Task: estimate the B2GP-PLYP-D3(BJ)//ωB97X-D3(BJ) result for the gas-phase dipolar dissociation e⁻ + Ru(CO)$_3$(PH$_3$) → Ru(CO)$_2$(PH$_3$)⁻ + CO⁺ + e⁻ (remark: not checked against measurements).
Answer: 0 K thermochemical threshold energy 14.56 eV

Q: What does ωB97M-V//ωB97X-D3(BJ) give for the gas-phase dissociative electron attachment e⁻ + AlCl2(hfac) → AlCl(hfac)⁻ + Cl (hfac: hexafluoroacetylacetonato) (remark: not checked against measurements; a ground state's spin is unsure)?
A: The 0 K thermochemical threshold energy is 2.80 eV.

Task: estimate the B2GP-PLYP-D3(BJ)//ωB97X-D3(BJ) result for the CF$_3$⁻ + P DEA channel of gaseous P(CF$_3$) (remark: not checked against measurements).
Answer: 0 K thermochemical threshold energy 0.88 eV

Q: What does B2GP-PLYP-D3(BJ)//ωB97X-D3(BJ) give for the gas-phase ion-pair formation e⁻ + AlH(SiMe3) → Al(SiMe3)⁺ + H⁻ + e⁻ (remark: not checked against measurements)?
A: The 0 K thermochemical threshold energy is 8.21 eV.

Q: What does r2SCAN-D4//ωB97X-D3(BJ) give for the dissociative (e,2e) ionization of gas-phase HfCl(OH) to OH⁺ and neutral HfCl (remark: not checked against measurements; the spin-orbit correction may lower a closed shell slightly too much)?
A: The 0 K thermochemical threshold energy is 18.78 eV.

Q: What does B2GP-PLYP-D3(BJ)//ωB97X-D3(BJ) give for the gas-phase dissociative electron attachment e⁻ + Al(NMe2) → Al + NMe2⁻ (remark: not checked against measurements)?
A: The 0 K thermochemical threshold energy is 3.31 eV.

Q: What does B2GP-PLYP-D3(BJ)//ωB97X-D3(BJ) give for the gas-phase dissociative electron attachment e⁻ + Cu(NMe2) → Cu + NMe2⁻ (remark: not checked against measurements)?
A: The 0 K thermochemical threshold energy is 1.46 eV.

Task: estimate the r2SCAN-D4//ωB97X-D3(BJ) result for the gas-phase ion-pair formation e⁻ + styrene → C8H7⁺ (SMILES [CH]=Cc1ccccc1) (rearranged) + H⁻ + e⁻ (remark: not checked against measurements).
Answer: 0 K thermochemical threshold energy 10.21 eV

Q: What does PBE0-D3(BJ)//ωB97X-D3(BJ) give for the gas-phase dissociative ionization e⁻ + SiH2F(NsBu2) → SiHF(NsBu2)⁺ + H + 2 e⁻ (remark: not checked against measurements)?
A: The 0 K thermochemical threshold energy is 9.94 eV.

Q: What does ωB97M-V//ωB97X-D3(BJ) give for the electron-attachment-induced fragmentation of vapor-phase ZnH(SiH$_3$) into Zn(SiH$_3$)⁻ and neutral H (remark: not checked against measurements)?
A: The 0 K thermochemical threshold energy is 1.95 eV.

Q: What does PBE0-D3(BJ)//ωB97X-D3(BJ) give for the gas-phase dissociative ionization e⁻ + GeH2(iPr) → GeH2 + iPr⁺ + 2 e⁻ (remark: not checked against measurements)?
A: The 0 K thermochemical threshold energy is 9.26 eV.

Q: What does ωB97M-V//ωB97X-D3(BJ) give for the gas-phase ion-pair formation e⁻ + BH2Et → BHEt⁺ + H⁻ + e⁻ (remark: not checked against measurements)?
A: The 0 K thermochemical threshold energy is 10.43 eV.

Task: estimate the r2SCAN-D4//ωB97X-D3(BJ) result for the gas-phase dissociative ionization e⁻ + iPr → C3H6 + H⁺ + 2 e⁻ (parent molecule: isopropyl radical) (remark: not checked against measurements).
Answer: 0 K thermochemical threshold energy 15.37 eV

Task: estimate the r2SCAN-D4//ωB97X-D3(BJ) result for dissociative electron ionisation of an isolated InF$_2$(NH$_2$) molecule into InF$_2$⁺, neutral NH$_2$ and 2 outgoing electrons (remark: not checked against measurements).
Answer: 0 K thermochemical threshold energy 11.74 eV

Q: What does PBE0-D3(BJ)//ωB97X-D3(BJ) give for the electron-attachment-induced fragmentation of vapor-phase GeCl$_3$(NiPr$_2$) into GeCl$_2$(NiPr$_2$)⁻ and neutral Cl (remark: not checked against measurements)?
A: The 0 K thermochemical threshold energy is 0.81 eV.

Q: What does PBE0-D3(BJ)//ωB97X-D3(BJ) give for the gas-phase dissociative ionization e⁻ + SnMe2(NH2) → SnMe2⁺ + NH2 + 2 e⁻ (remark: not checked against measurements)?
A: The 0 K thermochemical threshold energy is 9.68 eV.